{"compound": "LiNi₂P₂", "space_group": "I4/mmm, #139", "method": "GGA-PBEsol", "density of states within about 0.2 eV of the Fermi level [states/eV per atom]": 0.500, "shear modulus (Hill average) [GPa]": 46.59, "Young's modulus (Hill average) [GPa]": 125.3, "elastic constant C11 [GPa]": 214.9, "elastic constant C12 [GPa]": 63.05, "elastic constant C13 [GPa]": 102.5}